Calculations on Zr2Ru3PdSi2Ge in #38 with vdW-DF2 (remark: doubtful: the average over energy may be far from the value at the Fermi level itself, and can even change the other way) yield a density of states within about 0.2 eV of the Fermi level of 0.662 states/eV per atom.
Calculations on LaTaN2O in Fmmm (-1.5% biaxial strain in the (001) plane) with HSE06 yield a longest distance from Ta to its first shell of neighbours of 2.079 Å and a strain normal to the (001) plane of 0.889 %.